When the short-circuited TiN(111)/Pca2_1-Hf0.5Zr0.5O2(001)/TiN(111) heterostructure with each electrode terminated by its Ti plane (8 cation planes thick, ordered alloy, rock-salt TiN strained to fit the film, single domain, polarization counted from cubic fluorite, with Sn in place of all the outermost cations at its top interface, polarized toward the top interface, at the interface that the polarization points away from) is calculated with r²SCAN+rVV10 (remark: not checked against measurements; an interface reacted), the 2D density of Hf(film)···Ti(electrode) close contacts is 12.6 per nm², the shortest contact distance between film Hf and electrode Ti atoms is 2.96 Å and the ⟨d⟩ of Hf(film)–Ti(electrode) contacts is 3.42 Å.